Calculated properties

Formula, Symmetry, System, Theory, Remark, Result
Au2InGaTe4, "P1, triclinic", -, r2SCAN+D3(BJ), doubtful: the cell and its end members may not have kept one structure, energy of mixing from AuGaTe2 and AuInTe2 in the P1 structure -19.60 meV/atom
Y3GaInN5, "Imm2, orthorhombic", -, PET-OMat-S+D3(BJ) (machine-learned potential), -, lowest optical phonon at the zone centre (negative if imaginary) -191.6 cm⁻¹
MgPb5, "P-62m, hexagonal", -, r²SCAN, without LO-TO splitting, highest zone-center phonon frequency 112 cm⁻¹
FeBe3, "P4/mmm, tetragonal", -0.8% uniaxial deformation along [110], GGA-PBEsol, not the ground state, "density of states within about 0.4 eV of the Fermi level 0.519 states/eV per atom; highest zone-centre vibration of the computed cell 612.5 cm⁻¹; largest spin moment on one atom 0.975 μB; energy relative to the unstrained cell 0.409 meV/atom; uniaxial stress, positive in tension -2.314 GPa"
Hf10PbSi, "C2/m, monoclinic", cell parameters taken from Ti10PbSi, HSE12s, -, density of states within about 0.4 eV of the Fermi level 0.651 states/eV per atom
Cs3K2AgSb2, R-3m, -, GGA-PBEsol, doubtful, hole mass (harmonic mean over directions) 1.218 m_e
CaCuTeF, "P4/nmm, tetragonal", -, r²SCAN, -, formation energy -2.05 eV per atom
PdAuSn, "I4mm, tetragonal", cell parameters taken from AgAuSn, HSE, doubtful, mean Fermi velocity 9.723 10⁵ m/s
Ni3PdZn4As4, "P-43m, cubic", -, DFT-LDA, -, volume 14.9 Å³ per atom
In4Al3N2Sb5, "R3m, rhombohedral", -, MACE-MPA-0 (machine-learned potential), without LO-TO splitting, highest zone-center phonon frequency 682 cm⁻¹
Cs3RbAu2AsP, "Pm, monoclinic", cell parameters taken from Cs3KAu2AsP, GGA-PBEsol, doubtful, static dielectric constant 13.8
Hf4IrAu, "P4/mmm, tetragonal", +1% uniaxial deformation along [001], PET-OMat-S (machine-learned potential), -, volume 19.8 Å³ per atom
BaAu2Sn2, "P21/m, monoclinic", -, GGA-PBEsol, -, bulk modulus 70 GPa
Ba2GeSiN4, "I-4, tetragonal", -, HSE, -, theoretical band gap 3.53 eV
infinite-layer CaCuO2, -, +1% uniaxial deformation along [100], SevenNet-0 (machine-learned potential), -, volume 12.1 Å³ per atom
Mo3Cr, "Immm, orthorhombic", -, r²SCAN, -, longest distance from Mo to its first shell of neighbours 2.685 Å
CoC2N2SeS, "Cm, monoclinic", -, HSE, -, largest spin moment on one atom 2.561 μB
Ti3MoNi2, P4/mmm, -, HSE, doubtful: it includes the strain energy of another functional's geometry, formation energy -0.25 eV per atom
V3GaO6, "R3, rhombohedral", -, DFT-LDA, -, density of states within about 0.2 eV of the Fermi level 0.861 states/eV per atom; spin polarisation near the Fermi level 82.54 %; largest spin moment on one atom 1.881 μB
Zr3SeS5, "R3, rhombohedral", (0001)-plane biaxial strain: -0.5%, DD-RSH-CAM, -, theoretical smallest direct gap 2.273 eV
Sr2ScSbO6, "I4/m, tetragonal", "+1.6% (110) biaxial strain, out-of-plane dimension fixed", DD-r2SCANH, -, theoretical band gap 6.55 eV
Cd2HgZn3S6, "P3m1, trigonal", "+2% (10-10) biaxial strain, out-of-plane dimension fixed", OFR2, -, theoretical smallest direct gap 0.749 eV
Cs4IF3, Pm-3m, -, GGA-PBEsol, -, bulk modulus 15 GPa
ScAgZnAl, "F-43m, cubic", (001)-plane biaxial strain: +3%, DFT-LDA, -, "mean Fermi velocity 7.288 10⁵ m/s; energy relative to the unstrained cell 8.067 meV/atom; mean in-plane stress, positive in tension 3.018 GPa"